Computed values

Within r2SCAN with spin–orbit coupling, C13H11ClO3S (P-1) is found to have a r2SCAN E_g w/ SOC of 3.75 eV. Within r2SCAN with spin–orbit coupling, C20H20I3N4O2Re (P-1) is found to have a r2SCAN E_g w/ SOC of 1.97 eV. Cs2I3O8(IO3) (P63) was studied in r2SCAN with spin–orbit coupling, where its r2SCAN E_g w/ SOC equals 3.33 eV. Within r2SCAN with spin–orbit coupling, Ag2CdSiTeSe3 (Cm) is found to have a r2SCAN E_g w/ SOC of 0.69 eV. Within r2SCAN with spin–orbit coupling, TlPaOS2 (P4/mmm) is found to have a r2SCAN E_g w/ SOC of 1.34 eV. Within r2SCAN with spin–orbit coupling, Cs2Rb3IO6 (C2/m) is found to have a r2SCAN E_g w/ SOC of 2.38 eV. C15H20N2O (Cc) was studied in r2SCAN with spin–orbit coupling, where its r2SCAN E_g w/ SOC equals 3.51 eV. Within r2SCAN with spin–orbit coupling, Na2HAsO4 (P2_1) is found to have a r2SCAN E_g w/ SOC of 4.47 eV. Within r2SCAN with spin–orbit coupling, ZnInGaTe2Se2 (P1) is found to have a r2SCAN E_g w/ SOC of 1.39 eV. PbZrO4 (I4_1md) was studied in r2SCAN with spin–orbit coupling, where its r2SCAN E_g w/ SOC equals 1.34 eV. KIn(C2O4)2·4H2O (I4_1/a) was studied in r2SCAN with spin–orbit coupling, where its r2SCAN E_g w/ SOC equals 4.12 eV. LiIn2GaI4 (P2/m) was studied in r2SCAN with spin–orbit coupling, where its r2SCAN E_g w/ SOC equals 1.07 eV. Within r2SCAN with spin–orbit coupling, rhenium nitride tetrachloride (ReNCl4) (I4) is found to have a r2SCAN E_g w/ SOC of 1.14 eV. Na3NpZr2N6 (C2/m) was studied in r2SCAN with spin–orbit coupling, where its r2SCAN E_g w/ SOC equals 0.63 eV. Within r2SCAN with spin–orbit coupling, CsRb2AgF4 (Cmcm) is found to have a r2SCAN E_g w/ SOC of 3.21 eV. Ba3Sc2WO9 (P-3m1) was studied in r2SCAN with spin–orbit coupling, where its r2SCAN E_g w/ SOC equals 2.83 eV. CrGa3 (P42/mnm) was studied in r2SCAN with spin–orbit coupling, where its r2SCAN E_g w/ SOC equals 0.23 eV. MgCd2F6 (P42/mnm) was studied in r2SCAN with spin–orbit coupling, where its r2SCAN E_g w/ SOC equals 4.50 eV. Within r2SCAN with spin–orbit coupling, ZnGa2TeS3 (P1) is found to have a r2SCAN E_g w/ SOC of 2.10 eV. Sr2Bi2O7 (Imma) was studied in r2SCAN with spin–orbit coupling, where its r2SCAN E_g w/ SOC equals 0.83 eV. Within r2SCAN with spin–orbit coupling, H14SiC4N2F6 (P-1) is found to have a r2SCAN E_g w/ SOC of 8.07 eV. Cs2Ni3S4 (P6_3/mmc) was studied in r2SCAN with spin–orbit coupling, where its r2SCAN E_g w/ SOC equals 1.13 eV. RaPoI (Immm) was studied in r2SCAN with spin–orbit coupling, where its r2SCAN E_g w/ SOC equals 0.17 eV. Within r2SCAN with spin–orbit coupling, HfGeSe3 (Pnma) is found to have a r2SCAN E_g w/ SOC of 0.96 eV.